According to PBEsol+SOC, Hf₃FeRh₂ (P4/mmm, no. 123) (under biaxial strain of -1.2% in the (001) plane) has an electronic DOS in a window of about ±0.2 eV centered on the Fermi energy of 0.835 states/eV per atom, a max. atomic spin moment m_s of 0.935 μ_B and a maximum absolute site-resolved orbital moment m_orb of 0.030 μ_B.
At the DFT-LDA level, YWO₄ (Cmmm, no. 65) shows an electronic DOS in a window of about ±0.2 eV centered on the Fermi energy of 0.445 states/eV per atom.
According to HSE, ordered IrGa₀.₂Al₀.₈ (P4/mmm, no. 123) (under +3% shear between [110] and [001]) has an electronic DOS in a window of about ±0.2 eV centered on the Fermi energy of 0.171 states/eV per atom, an energy relative to the unstrained structure of 5.029 meV atom⁻¹ and a shear stress of 3.994 GPa.
At the HSE level, MnAu2Ag6 (P-1) (-1% uniaxial strain along [100]) shows an electronic DOS in a window of about ±0.2 eV centered on the Fermi energy of 0.253 states/eV per atom, a spin polarization near E_F of -7.00 % and a max. atomic spin moment m_s of 4.545 μ_B.
At the HISS level, Au₅Zn₄Ge (P4/mmm, no. 123) (at p = 4 GPa) shows an electronic DOS in a window of about ±0.2 eV centered on the Fermi energy of 0.183 states/eV per atom.
At the r²SCAN level, La₃Cu₂Zn₄ (C2/m, no. 12) (under +2.4% shear between [100] and [010]) shows an electronic DOS in a window of about ±0.2 eV centered on the Fermi energy of 0.800 states/eV per atom, an energy relative to the unstrained structure of 0.696 meV atom⁻¹ and a shear stress of 0.419 GPa.
According to OFR2, MnPt3 (P4/mmm) (remark: not the ground state) has an electronic DOS in a window of about ±0.2 eV centered on the Fermi energy of 1.018 states/eV per atom, a mean Fermi velocity ⟨v_F⟩ of 4.161 10⁵ m/s, a spin polarization near E_F of 45.38 % and a max. atomic spin moment m_s of 3.671 μ_B. Measurements on MnPt3 (Cu3Au type, Pm-3m) find an ordered moment of 3.6 μB (for Mn, 77 K, neutron diffraction and magnetization).
At the revTPSS level, Hf₄MnFe₃ (P4/mmm, no. 123) (at p = 2 GPa) shows an electronic DOS in a window of about ±0.2 eV centered on the Fermi energy of 0.469 states/eV per atom, a spin polarization near E_F of -36.49 % and a max. atomic spin moment m_s of 0.419 μ_B.
According to GGA-PBEsol, TaCoNi₂ (Amm2, no. 38) has an electronic DOS in a window of about ±0.2 eV centered on the Fermi energy of 0.400 states/eV per atom.
At the BEEF-vdW level, NbV₅ (Cmmm, no. 65) shows an electronic DOS in a window of about ±0.2 eV centered on the Fermi energy of 1.788 states/eV per atom.
According to GGA-PBEsol, MnRu5 (Amm2) (on the lattice of MnFe5) has an electronic DOS in a window of about ±0.2 eV centered on the Fermi energy of 0.632 states/eV per atom.
At the TM level, Ir2Pt3 (R-3m) shows an electronic DOS in a window of about ±0.2 eV centered on the Fermi energy of 1.259 states/eV per atom.
At the GGA-PBEsol level, Ni₅PdSi₃ (Amm2, no. 38) shows an electronic DOS in a window of about ±0.2 eV centered on the Fermi energy of 0.303 states/eV per atom.
According to optB86b-vdW, VTiAs2 (Pmc21) has an electronic DOS in a window of about ±0.2 eV centered on the Fermi energy of 0.893 states/eV per atom.
According to GGA-PBEsol, PuRh₂ (Fd3̄m, no. 227) has an electronic DOS in a window of about ±0.2 eV centered on the Fermi energy of 2.466 states/eV per atom, a spin polarization near E_F of 81.51 % and a max. atomic spin moment m_s of 4.778 μ_B.
At the v2-sregTM level, Hf₂CAs (P6₃/mmc, no. 194) (under biaxial strain of -2% in the (0001) plane) shows an electronic DOS in a window of about ±0.2 eV centered on the Fermi energy of 0.530 states/eV per atom.